First-principles data

Calculations on the gas-phase dissociation GaMe3(AsH3)⁻ → GaMe2(AsH3)⁻ + CH3 with ωB97M-V//ωB97X-D3(BJ) (remark: not checked against measurements; the ion is at best metastable; a dipole-bound anion wouldn't show in this basis) yield a 0 K dissociation energy of 2.27 eV.

Calculations on a metal with a share of the trapped electrons at an O vacancy (charge 0) in amorphous indium-gallium oxide (1:5 In:Ga) with r2SCAN ΔSCF (remark: not checked against measurements; a learned potential made the glass; some sites include a lasting rearrangement of the glass) yield a mean Ga 2p core-level binding-energy shift over 12 Ga sites (relative to the Ga mean in the defect-free film) of -0.37 eV, a Ga 2p XPS binding-energy shift from the element's average in the defect-free film (lowest of 12 sites occupied by Ga) of -0.60 eV, a maximum ΔE_B(Ga 2p) over 12 Ga-occupied sites, referenced to the mean for Ga in the defect-free film of 0.02 eV, a 1σ scatter in ΔE_B(Ga 2p) over 12 sites where the atom is Ga of 0.22 eV, a mean Ga 2p binding energy of the 8 sites bound to 3 O minus that of all Ga atoms in the defect-free film of -0.36 eV and a mean Ga 2p binding energy of the 4 sites bound to 4 O minus that of all Ga atoms in the defect-free film of -0.38 eV.

Calculations on a neutral Ga atom on In's site in clean InP(001)-2×4 with mixed dimers (2.77 nm² cell) with r2SCAN+rVV10 yield a Bader charge of the Ga atom (in the top atomic layer) of 0.34 e, a Bader charge of the Ga atom (in the second atomic layer (a fourfold site next to one cation)) of 0.75 e, a Bader charge of the Ga atom (in the second atomic layer (a fourfold site next to two cations)) of 0.34 e, a Bader charge of the Ga atom (in the second atomic layer (a threefold site next to one cation)) of 0.51 e, a Bader charge of the Ga atom (in the fourth atomic layer) of 0.92 e and a Bader charge of the Ga atom (in the sixth atomic layer) of 0.93 e.

Calculations on a Zn atom (bonded to 5 O; 3.77 Å from the defect) at interstitial H (charge -1; as a hydroxyl; nearest metals In at 2.5 Å, In at 2.7 Å, Ga at 2.8 Å, In at 2.8 Å and In at 2.9 Å) in amorphous In-Ga-Zn oxide (In:Ga:Zn = 2:2:1) with r²SCAN (remark: not checked against measurements; a learned potential made the glass; metals trap two of the electrons, and in HSE06 such forms are almost never as stable as charge +1; without the cell's charged background, about 0.2 eV higher per unit of positive charge; with the core hole its sign may differ) yield an initial-state ΔBE(Zn 1s) vs. the Zn mean in the defect-free film of -0.17 eV and a change in the atom's initial-state Zn 1s binding energy on introducing the defect of 0.20 eV.